Simulation summary

Cu2MnZrS4 (Fmm2), neutral Cu-on-Zr antisite, 32-atom cell, from the pure elements
functional: MACE-MPA-0 (machine-learned potential)
formation energy E_f: 3.53 eV

NbBi3O7 (C2221), neutral oxygen vacancy (site 3 of 5), 44-atom supercell, elemental reference states
functional: HSE06
remark: doubtful: it includes the strain energy of another functional's geometry
formation energy E_f: 3.06 eV

ZnHg2CdTe4 (P-42m), neutral antisite mercury on the cadmium sublattice, 32-atom supercell, elemental reference states
functional: PBEsol+D3(BJ)
remark: doubtful: it includes the strain energy of another functional's geometry
formation energy E_f: 0.36 eV

Sn2Al3CoZr3 (P31m), neutral antisite cobalt on the tin sublattice, 27-atom supercell, elemental reference states
functional: LDA
remark: doubtful: it includes the strain energy of another functional's geometry
formation energy E_f: 0.63 eV

Sc3SiS2 (Immm), neutral interstitial hydrogen atom, 30-atom supercell, elemental reference states
functional: LAK
remark: doubtful: it includes the strain energy of another functional's geometry
formation energy E_f: 0.57 eV

ZnCd5S5Te (Cm), neutral interstitial hydrogen atom, 36-atom supercell, elemental reference states
functional: PET-OMat-S (machine-learned potential)
formation energy E_f: 1.04 eV

V2TiHf2S10 (P-3m1), neutral antisite titanium on the vanadium sublattice, 45-atom supercell, elemental reference states
functional: rVV10
formation energy E_f: -1.52 eV

Al3Co2Ti (P4/mmm), neutral antisite titanium on the aluminum sublattice (8-fold site), 24-atom supercell, elemental reference states
functional: PBEsol
formation energy E_f: -0.13 eV